Calculated properties

amorphous Zr41Si33Hf26 oxide was studied in r2SCAN (remark: a learned potential made the glass), where its static k value equals 13.6.
amorphous Zr55Al25Si20 oxynitride with 28% N was studied in r2SCAN (remark: a learned potential made the glass), where its static k value equals 17.4.
amorphous Si53Mg39La8 oxynitride with 15% N was studied in r2SCAN+rVV10 (remark: a learned potential made the glass), where its mass density (ρ) equals 3.214 g/cm³, its Young's modulus (Y) equals 103 GPa, its average coordination number of the cations equals 4.53, its average nearest-neighbor bond length equals 1.913 Å and its formation energy relative to the pure elements equals -2.76 eV/atom.
Within r2SCAN with HSE06's shift, Sb$_{40}$Te$_{12}$Se$_{48}$ glass (remark: a learned potential made the glass) is found to have a refractive index at 1550 nm of 3.587.